At the DFT (r2SCAN) level, FeTiTe in F-43m, No. 216 shows a cell volume per atom of 16.6 A^3/atom.

According to DFT-PBE, CaIr3B2 in P6/mmm has a cell volume per atom of 13.5 A^3/atom.